Calculated properties

formula, symmetry, system, measured, functional, result
S1 Se1 Zr1, -, "2D form, double layer, interlayer rotation 180°, S–S eclipsed across the interface", -, r2SCAN+rVV10, calculated smallest direct gap 1.540 eV
Al2AsP, P3m1, 3 + 3 superlattice, -, PBEsol, bulk modulus 79 GPa
BaPbHfSnO6, P4/mmm, 2 + 2 superlattice, -, SevenNet-0 (machine-learned potential), elastic constant C44 72.02 GPa; Poisson's ratio (Hill average) 0.272; longitudinal speed of sound in a polycrystal 5.571 km/s; transverse speed of sound in a polycrystal 3.117 km/s; elastic Debye temperature 423.6 K
Cd2 S1 Se2 Sn2 Te1, Pmm2, "m/n superlattice, m = 4, n = 4", -, PBEsol, density of states within about 0.4 eV of the Fermi level 0.147 states/eV per atom
O6 Te1 W1, R32, "m/n superlattice, m = 2, n = 2", -, PBEsol, volume 12.3 Å³ per atom
chalcopyrite copper gallium sulfide, I-42d, -, "density 4.35 g/cm³ (chalcopyrite), a = 5.36 Å (298 K)", PBE, density 4.274 g/cm³; mean distance to the nearest neighbour 2.315 Å; lattice constant a 5.370 Å; lattice constant c 10.64 Å; mean distance from S to its 4 nearest neighbours 2.318 Å
S1 Sn1 Te1, -, "2D form, 2L, parallel orientation, Te eclipsing Te", -, r2SCAN+D3(BJ), lattice constant a 3.881 Å; mean distance to the nearest neighbour 2.729 Å; height between the outermost atoms 9.580 Å; spacing of the two layers' centres 6.348 Å
LiAlS2 (lithium aluminum disulfide), P3m1, -, -, SevenNet-l3i5 (machine-learned potential), formation energy -1.15 eV per atom